Calculated properties

According to HSE, Be on Al's site next to Be on Al's site in wurtzite AlN [P63mc] (charge -1, spin 1/2, about Cs symmetry, nucleus: N with 1 Be at 1.84 Å and 3 Al at 1.86 Å, 2.75 Å from the atom with the most spin) has an isotropic ¹⁴N hfcc of 10.2 MHz, an axial part b of the ¹⁴N hyperfine interaction (A∥ = a_iso + 2b) of 3.66 MHz, a CQ(¹⁴N) of 0.45 MHz, a nuclear quadrupole coupling asymmetry η of 0.32, an integrated spin magnetization in the atom's Voronoi volume of 0.068 electrons and an integrated s spin density inside the atomic PAW sphere of 0.004 electrons.

At the PBEsol on HSE06 geometries level, a complex of a Mn-for-Ga substitution and a Cd-for-Ga substitution (Mn_Ga–Cd_Ga) in GaN (charge 0, spin 3/2, about Cs symmetry, nucleus: N with 1 Mn at 1.79 Å, 2 Ga at 1.96 Å and 1 Cd at 2.26 Å, 1.79 Å from the atom with the most spin) shows an isotropic ¹⁴N hfcc of -2.61 MHz, an axial part b of the ¹⁴N hyperfine interaction (A∥ = a_iso + 2b) of -1.13 MHz, a CQ(¹⁴N) of 0.72 MHz and an integrated spin magnetization in the atom's Voronoi volume of -0.005 electrons.

At the PBEsol on HSE06 geometries level, a complex of a B vacancy and N on the B site (V_B–N_B) in hexagonal BN (at the measured lattice, charge -2, spin 1/2, about C1 symmetry, nucleus: N with 1 N at 1.29 Å and 1 B at 1.43 Å, 1.29 Å from the atom with the most spin) shows an isotropic ¹⁴N hfcc of 1.42 MHz, an axial part b of the ¹⁴N hyperfine interaction (A∥ = a_iso + 2b) of 12.4 MHz, a CQ(¹⁴N) of -5.20 MHz and an integrated spin magnetization in the atom's Voronoi volume of 0.242 electrons.

At the r2SCAN on HSE06 geometries level, a complex of a N vacancy and a Hf-for-Si substitution (V_N–Hf_Si) in beta-N₄Si₃ (charge 0, spin 1/2, on the N site with 3 Si at a mean 1.73 Å, about Cs symmetry, nucleus: N with 2 Si at 1.71 Å and 1 Hf at 2.07 Å, 2.07 Å from the atom with the most spin) (remark: in a test radical the isotropic part was over 25% off the all-electron value) shows an isotropic ¹⁴N hfcc of 3.23 MHz and an axial part b of the ¹⁴N hyperfine interaction (A∥ = a_iso + 2b) of 2.46 MHz.

According to HSE, a complex of a N-for-O substitution and a N-for-O substitution (N_O–N_O) in ordered Hf₀.₅Zr₀.₅O₂ [Pc] (polar orthorhombic phase, Hf and Zr in alternate (001) planes, charge +1, spin 1/2, on the O site with 1 Hf and 2 Zr at a mean 2.11 Å and the O site with 1 Hf and 2 Zr at a mean 2.11 Å, about C1 symmetry, nucleus: N with 1 N at 1.36 Å, 1 Zr at 2.06 Å and 1 Hf at 2.16 Å, part of the defect and with the most spin) has an isotropic ¹⁴N hfcc of 19.7 MHz, an axial part b of the ¹⁴N hyperfine interaction (A∥ = a_iso + 2b) of 27.7 MHz, a CQ(¹⁴N) of -4.34 MHz, a nuclear quadrupole coupling asymmetry η of 0.24, an integrated spin magnetization in the atom's Voronoi volume of 0.552 electrons and an integrated s spin density inside the atomic PAW sphere of 0.014 electrons.